Computed values

We ran SOGGA11 on Sr3MgFe2O9 (P-3m1) (-1.5% biaxial strain in the (0001) plane) and found that its total magnetic moment per atom is 0.00 μB per atom.